VN (space group #187), diffusion of interstitial fluorine, on the way F takes a site of N and pushes that atom out by PBEsol on rescaled r2SCAN geometries (remark: not checked against measurements; a lower path may have been missed) -> migration barrier for diffusion in three dimensions (without zero-point energy) 3.82 eV, migration barrier for diffusion in three dimensions (with zero-point energy from r2SCAN) 3.77 eV
NiSi (space group #62), diffusion of interstitial oxygen by PBEsol on rescaled r2SCAN geometries (remark: not checked against measurements) -> migration barrier for diffusion in three dimensions (without zero-point energy) 0.85 eV, migration barrier for diffusion in three dimensions (with zero-point energy from r2SCAN) 0.82 eV
TaC (space group Fm-3m), Ar migration by the interstitial mechanism, at rest Ar takes a site of C and pushes that atom out by r2SCAN+rVV10 on rescaled r2SCAN geometries (remark: not checked against measurements; the small cell strains the interstitial, raising its energy; the small cell strains the saddle, raising its energy; a lower path may have been missed) -> migration barrier for diffusion in three dimensions (without zero-point energy) 3.49 eV, migration barrier for diffusion in three dimensions (with zero-point energy from r2SCAN) 3.50 eV
TiC (space group Fm-3m), Ar migration by the interstitial mechanism, at rest Ar takes a site of C and pushes that atom out by PBEsol on rescaled r2SCAN geometries (remark: not checked against measurements; the lowest interstitial has a host atom off its site, which may take a high barrier to reach; the small cell strains the saddle, raising its energy; a lower path may have been missed) -> migration barrier for diffusion in three dimensions (without zero-point energy) 5.10 eV, migration barrier for diffusion in three dimensions (with zero-point energy from r2SCAN) 5.10 eV
TaB₂ (space group #191), diffusion of interstitial chlorine by RPBE on rescaled r2SCAN geometries (remark: not checked against measurements; the real crystal is probably full of vacancies, unlike this ideal one; the small cell strains the interstitial, raising its energy; the small cell strains the saddle, raising its energy) -> migration barrier for diffusion in three dimensions (without zero-point energy) 1.00 eV, migration barrier for diffusion in three dimensions (with zero-point energy from r2SCAN) 0.98 eV
NiSi₂ (space group #225), diffusion of interstitial helium, on the way He takes a site of Si and pushes that atom out by DFT (r2SCAN) (remark: not checked against measurements; a lower path may have been missed) -> migration barrier for diffusion in three dimensions (without zero-point energy) 3.40 eV, migration barrier for diffusion in three dimensions (with zero-point energy) 3.36 eV
NbB₂ (space group #191), diffusion of interstitial hydrogen by DFT (r2SCAN) (remark: not checked against measurements; the real crystal is probably full of vacancies, unlike this ideal one) -> migration barrier for diffusion in three dimensions (without zero-point energy) 1.18 eV, migration barrier for diffusion in three dimensions (with zero-point energy) 1.17 eV
Pd2Si (space group P-62m), C migration by the interstitial mechanism by r2SCAN+rVV10 on rescaled r2SCAN geometries (remark: not checked against measurements; one hop wasn't confirmed by a DFT saddle, so a barrier may be higher) -> migration barrier for diffusion in three dimensions (without zero-point energy) 1.49 eV, migration barrier for diffusion in three dimensions (with zero-point energy from r2SCAN) 1.49 eV
VSi₂ (space group #180), diffusion of interstitial nitrogen by DFT (r2SCAN) (remark: not checked against measurements) -> migration barrier for diffusion in three dimensions (without zero-point energy) 1.04 eV, migration barrier for diffusion in three dimensions (with zero-point energy) 1.00 eV